Crystal & Symmetry & System & Functional & Shortest B-Co distance [Å] & Distance of B from the nearest ideal Co site [Å] \\
\hline
Co & P63/mmc & interstitial B, ferromagnetic, most stable site, B next to 6 Co & RPBE & 1.91 & 1.77 \\